{"compound": "amorphous InGaZnO4 cooled from the melt at 270 K/ps", "system": "O atom (bonded to 2 In and 2 Ga; 3.79 Å from the defect) at an O vacancy (charge +2; the missing O was bonded to 3 In; nearest metals In at 2.3 Å, In at 2.5 Å, In at 2.7 Å, In at 3.2 Å and Ga at 3.5 Å)", "method": "HSE06 on r²SCAN geometries", "remark": "such values missed their lab check; a learned potential made the glass", "¹⁷O NMR quadrupolar coupling parameter C_Q [MHz]": 2.95}